r2SCAN meta-GGA run on Pd-Pt compound Pd3Pt (P6_3/mmc, no. 194) finished: density = 14.13 g/cm³, mean distance to the nearest neighbour = 2.737 Å, lattice constant a = 5.485 Å, lattice constant c = 4.640 Å, mean distance from the Pt site to its 12 nearest neighbours = 2.775 Å
SevenNet-l3i5 (machine-learned potential) run on Ag-Pb compound Ag7Pb3 (C2/m, no. 12) finished: volume = 21.7 Å³/atom